{"formula": "monolayer-H-terminated 4H-SiC(000-1), one H per surface C atom, after adsorbing 2.0 HCl per nm²", "case": "0.98 nm^2 surface supercell", "xc": "r2SCAN+rVV10", "remark": "a rebuilt layer, which a real surface needn't reach; on the hexagonally stacked one of this polytype's two terraces; this method missed its lab check on level shifts", "valence-band maximum (VBM) of the upper half-slab on the absolute vacuum scale [eV]": -5.42, "conduction band edge of the slab's upper half on the absolute (vacuum) scale [eV]": -2.49}
{"formula": "Ge(111) bearing one H per top Ge atom, following adsorption of 0.8 HF per nm²", "case": "1.25 nm^2 surface supercell", "xc": "HSE06//r2SCAN+rVV10", "remark": "a rebuilt layer, which a real surface needn't reach; r2SCAN+rVV10 missed its lab check on level shifts", "valence-band maximum (VBM) of the upper half-slab on the absolute vacuum scale [eV]": -5.24, "conduction band edge of the slab's upper half on the absolute (vacuum) scale [eV]": -4.04}